Computed values

Calculations on dissociative electron capture by gaseous TaF$_{3}$Cl$_{2}$ to give TaF$_{3}$Cl + Cl⁻ with r2SCAN-D4//ωB97X-D3(BJ) (remark: not checked against measurements) yield a thermodynamic energy threshold E$_{thr}$ at 0 K of 0.72 eV.
With CCSD(T)//ωB97X-D3(BJ), we obtain for dissociative electron capture by gaseous IrOBr to give IrBr + O⁻ (remark: not checked against measurements; some of this molecule's thresholds have a large triples correction; spin-contaminated) a thermodynamic energy threshold E$_{thr}$ at 0 K of 3.95 eV.